Computed values

formula	system	method	length of the new H-S bond in the product [Å]
bare copper(111)	reaction C2H5S2* → C2H4S + SH* at a full inhibitor layer of 1,2-ethanedithiol (bound by ethanedithiol → C2H5S2* + ½ H2; 6.1 per nm²), 1.48 nm² cell	r2SCAN+rVV10	1.36